Relaxed structures from a DFT study of SiH3Cl adsorbed on Co/Si-terminated CoSi(100) precovered with 1.9 (EtCp) per nm²

They can include metastable forms and reference structures, such as a clean host or a free molecule. Learned potentials proposed many of the starting structures, and made any amorphous part.

A slab (C21ClCo64H30Si65), relaxed in rev-vdW-DF2 with the first 64 atoms held:
181
Lattice="12.4992 0 0 0 12.4992 0 0 0 30" pbc="T T F"
Co 0 2.219 6
Co 6.25 2.219 6
Co 3.125 5.344 6
Co 9.374 5.344 6
Co 0 8.469 6
Co 6.25 8.469 6
Co 3.125 11.594 6
Co 9.374 11.594 6
Si 0.983 0 6.055
Si 7.232 0 6.055
Si 4.107 3.125 6.055
Si 10.357 3.125 6.055
Si 0.983 6.25 6.055
Si 7.232 6.25 6.055
Si 4.107 9.374 6.055
Si 10.357 9.374 6.055
Si 4.687 0.58 6.874
Si 10.937 0.58 6.874
Co 2.468 1.562 6.929
Co 8.718 1.562 6.929
Si 1.562 3.704 6.874
Si 7.812 3.704 6.874
Co 5.593 4.687 6.929
Co 11.842 4.687 6.929
Si 4.687 6.829 6.874
Si 10.937 6.829 6.874
Co 2.468 7.812 6.929
Co 8.718 7.812 6.929
Si 1.562 9.954 6.874
Si 7.812 9.954 6.874
Co 5.593 10.937 6.929
Co 11.842 10.937 6.929
Co 4.687 2.468 8.21
Co 10.937 2.468 8.21
Co 1.562 5.593 8.21
Co 7.812 5.593 8.21
Co 4.687 8.718 8.21
Co 10.937 8.718 8.21
Co 1.562 11.842 8.21
Co 7.812 11.842 8.21
Si 0.58 1.562 8.264
Si 6.829 1.562 8.264
Si 3.704 4.687 8.264
Si 9.954 4.687 8.264
Si 0.58 7.812 8.264
Si 6.829 7.812 8.264
Si 3.704 10.937 8.264
Si 9.954 10.937 8.264
Co 5.344 0 9.139
Co 11.594 0 9.139
Si 3.125 0.983 9.084
Si 9.374 0.983 9.084
Co 2.219 3.125 9.139
Co 8.469 3.125 9.139
Si 0 4.107 9.084
Si 6.25 4.107 9.084
Co 5.344 6.25 9.139
Co 11.594 6.25 9.139
Si 3.125 7.232 9.084
Si 9.374 7.232 9.084
Co 2.219 9.374 9.139
Co 8.469 9.374 9.139
Si 0 10.357 9.084
Si 6.25 10.357 9.084
Co 0.018 2.235 10.427
Co 6.258 2.232 10.423
Co 3.153 5.346 10.423
Co 9.395 5.348 10.42
Co 0.011 8.461 10.417
Co 6.263 8.463 10.419
Co 3.139 11.607 10.423
Co 9.388 11.591 10.417
Si 0.984 0.011 10.484
Si 7.234 0.003 10.483
Si 4.108 3.125 10.509
Si 10.364 3.13 10.496
Si 0.991 6.254 10.483
Si 7.232 6.251 10.493
Si 4.104 9.359 10.483
Si 10.354 9.357 10.489
Si 4.705 0.562 11.304
Si 10.944 0.574 11.295
Co 8.739 1.533 11.299
Si 1.603 3.689 11.33
Si 7.827 3.688 11.297
Co 11.859 4.69 11.338
Si 4.7 6.796 11.348
Si 10.953 6.804 11.345
Co 2.468 7.786 11.323
Co 8.72 7.779 11.328
Si 1.559 9.945 11.287
Si 7.82 9.945 11.285
Co 5.601 10.904 11.299
Co 11.845 10.908 11.29
Co 2.476 1.549 11.371
Co 5.604 4.674 11.362
Co 4.706 2.433 12.621
Co 10.997 2.49 12.621
Co 1.631 5.614 12.582
Co 7.877 5.593 12.593
Co 4.697 8.696 12.577
Co 10.946 8.694 12.59
Co 1.588 11.86 12.575
Co 7.868 11.874 12.588
Si 0.616 1.54 12.825
Si 6.855 1.536 12.849
Si 9.989 4.685 12.839
Si 3.721 10.921 12.815
Si 9.987 10.914 12.823
Si 3.727 4.651 12.867
Si 0.587 7.78 12.867
Si 6.839 7.773 12.857
Co 8.479 3.057 13.393
Si 0.125 4.053 13.436
Co 2.183 9.362 13.376
Co 8.445 9.36 13.375
Si 0.068 10.3 13.428
Si 6.34 10.273 13.42
Co 5.397 12.385 13.401
Co 11.587 12.441 13.391
Si 9.479 0.936 13.454
Si 6.373 4.013 13.471
Si 3.224 0.834 13.572
Co 2.213 3.056 13.573
Co 5.409 6.111 13.553
Co 11.661 6.11 13.567
Si 3.151 7.213 13.571
Si 9.4 7.201 13.586
H 5.446 0.022 15.28
H 8.837 9.61 15.316
C 1.856 2.041 15.433
C 10.724 5.912 15.437
C 4.5 6.026 15.444
H 2.41 9.586 15.377
C 2.767 0.854 15.521
H 0.778 1.947 15.568
C 5.695 6.76 15.642
C 9.585 6.887 15.553
C 3.359 6.99 15.551
H 10.589 4.852 15.655
H 4.377 4.972 15.655
C 11.919 6.644 15.666
C 2.619 3.179 15.797
H 2.355 12.378 15.806
H 0.381 6.188 15.899
H 6.661 6.309 15.861
H 2.195 4.152 16.045
H 8.643 6.541 15.995
H 2.418 6.656 16.005
C 5.33 8.122 15.993
C 3.965 8.255 15.997
H 10.901 10.889 16.002
C 4.008 1.352 16.13
H 6.771 2.009 16.119
C 11.554 7.998 16.054
C 10.19 8.134 16.057
H 3.807 10.384 16.133
C 3.926 2.72 16.229
H 6.041 8.927 16.188
C 3.165 9.493 16.214
C 5.213 0.502 16.3
H 12.269 8.79 16.278
C 9.378 9.36 16.287
H 4.741 3.358 16.57
C 10.14 10.595 16.744
C 6.472 1.194 16.798
H 7.31 0.484 16.853
H 9.46 11.45 16.874
H 4.981 12.112 16.915
H 8.546 9.132 16.98
C 2.383 9.511 17.533
H 1.746 8.619 17.631
H 1.739 10.402 17.598
H 10.649 10.414 17.703
H 6.316 1.62 17.801
H 3.076 9.524 18.388
Cl 0.175 12.356 19.395
H 2.615 11.367 20.625
Si 1.222 11.672 21.045
H 0.548 10.448 21.55
H 1.213 0.239 22.08

A slab (C21ClCo64H30Si65), relaxed in rev-vdW-DF2 with the first 64 atoms held:
181
Lattice="12.4992 0 0 0 12.4992 0 0 0 30" pbc="T T F"
Co 0 2.219 6
Co 6.25 2.219 6
Co 3.125 5.344 6
Co 9.374 5.344 6
Co 0 8.469 6
Co 6.25 8.469 6
Co 3.125 11.594 6
Co 9.374 11.594 6
Si 0.983 0 6.055
Si 7.232 0 6.055
Si 4.107 3.125 6.055
Si 10.357 3.125 6.055
Si 0.983 6.25 6.055
Si 7.232 6.25 6.055
Si 4.107 9.374 6.055
Si 10.357 9.374 6.055
Si 4.687 0.58 6.874
Si 10.937 0.58 6.874
Co 2.468 1.562 6.929
Co 8.718 1.562 6.929
Si 1.562 3.704 6.874
Si 7.812 3.704 6.874
Co 5.593 4.687 6.929
Co 11.842 4.687 6.929
Si 4.687 6.829 6.874
Si 10.937 6.829 6.874
Co 2.468 7.812 6.929
Co 8.718 7.812 6.929
Si 1.562 9.954 6.874
Si 7.812 9.954 6.874
Co 5.593 10.937 6.929
Co 11.842 10.937 6.929
Co 4.687 2.468 8.21
Co 10.937 2.468 8.21
Co 1.562 5.593 8.21
Co 7.812 5.593 8.21
Co 4.687 8.718 8.21
Co 10.937 8.718 8.21
Co 1.562 11.842 8.21
Co 7.812 11.842 8.21
Si 0.58 1.562 8.264
Si 6.829 1.562 8.264
Si 3.704 4.687 8.264
Si 9.954 4.687 8.264
Si 0.58 7.812 8.264
Si 6.829 7.812 8.264
Si 3.704 10.937 8.264
Si 9.954 10.937 8.264
Co 5.344 0 9.139
Co 11.594 0 9.139
Si 3.125 0.983 9.084
Si 9.374 0.983 9.084
Co 2.219 3.125 9.139
Co 8.469 3.125 9.139
Si 0 4.107 9.084
Si 6.25 4.107 9.084
Co 5.344 6.25 9.139
Co 11.594 6.25 9.139
Si 3.125 7.232 9.084
Si 9.374 7.232 9.084
Co 2.219 9.374 9.139
Co 8.469 9.374 9.139
Si 0 10.357 9.084
Si 6.25 10.357 9.084
Co 0.019 2.235 10.427
Co 6.259 2.232 10.423
Co 3.153 5.346 10.422
Co 9.395 5.348 10.42
Co 0.01 8.46 10.417
Co 6.263 8.462 10.419
Co 3.139 11.606 10.422
Co 9.388 11.591 10.417
Si 0.984 0.011 10.484
Si 7.234 0.003 10.483
Si 4.108 3.125 10.509
Si 10.364 3.13 10.496
Si 0.991 6.254 10.484
Si 7.232 6.251 10.493
Si 4.104 9.359 10.484
Si 10.354 9.356 10.49
Si 4.705 0.563 11.303
Si 10.945 0.574 11.295
Co 8.739 1.532 11.299
Si 1.604 3.689 11.33
Si 7.827 3.687 11.297
Co 11.86 4.689 11.338
Si 4.7 6.796 11.349
Si 10.953 6.803 11.345
Co 2.468 7.786 11.324
Co 8.72 7.778 11.328
Si 1.559 9.945 11.287
Si 7.82 9.944 11.285
Co 5.602 10.903 11.299
Co 11.845 10.908 11.29
Co 2.477 1.549 11.371
Co 5.604 4.674 11.363
Co 4.707 2.433 12.62
Co 10.997 2.49 12.62
Co 1.632 5.614 12.582
Co 7.877 5.593 12.593
Co 4.698 8.695 12.577
Co 10.946 8.693 12.591
Co 1.588 11.86 12.574
Co 7.869 11.873 12.588
Si 0.616 1.539 12.823
Si 6.855 1.537 12.848
Si 9.989 4.684 12.837
Si 3.721 10.921 12.813
Si 9.987 10.914 12.824
Si 3.727 4.651 12.867
Si 0.587 7.78 12.868
Si 6.839 7.772 12.857
Co 8.479 3.056 13.393
Si 0.126 4.052 13.436
Co 2.184 9.362 13.376
Co 8.446 9.36 13.375
Si 0.069 10.3 13.428
Si 6.341 10.273 13.42
Co 5.398 12.386 13.399
Co 11.587 12.441 13.391
Si 9.48 0.937 13.453
Si 6.373 4.013 13.473
Si 3.226 0.833 13.57
Co 2.213 3.055 13.572
Co 5.407 6.112 13.556
Co 11.661 6.108 13.566
Si 3.152 7.213 13.572
Si 9.4 7.2 13.585
H 5.457 0.026 15.273
H 2.409 9.584 15.348
H 8.834 9.602 15.314
C 1.862 2.04 15.433
C 10.722 5.907 15.436
C 2.774 0.854 15.519
C 4.499 6.033 15.452
H 0.784 1.947 15.569
C 9.583 6.881 15.552
C 3.356 6.994 15.554
H 10.587 4.847 15.652
H 4.377 4.978 15.658
C 11.917 6.639 15.666
C 5.692 6.769 15.65
C 2.625 3.179 15.794
H 2.364 12.377 15.804
H 0.379 6.183 15.901
H 6.659 6.32 15.867
H 2.201 4.151 16.043
H 8.641 6.534 15.992
H 2.413 6.661 16.005
C 5.323 8.13 15.999
C 3.958 8.262 15.998
H 10.892 10.884 16.002
C 4.015 1.353 16.125
H 6.778 2.014 16.119
C 11.551 7.992 16.056
C 10.187 8.127 16.058
H 3.8 10.393 16.105
C 3.934 2.721 16.222
H 6.033 8.938 16.188
C 3.157 9.504 16.194
C 5.222 0.504 16.294
H 12.267 8.783 16.278
C 9.373 9.352 16.286
H 4.752 3.359 16.554
C 10.132 10.589 16.744
H 7.319 0.488 16.846
C 6.48 1.196 16.794
H 9.451 11.442 16.874
H 4.99 12.113 16.907
H 8.541 9.124 16.977
C 2.36 9.541 17.503
H 1.688 10.413 17.531
H 1.748 8.635 17.627
H 10.641 10.405 17.702
H 6.323 1.617 17.799
H 3.038 9.609 18.366
H 4.51 7.525 19.622
H 2.789 5.953 20.358
Si 3.662 7.087 20.763
Cl 2.449 8.671 21.318
H 4.501 6.712 21.93
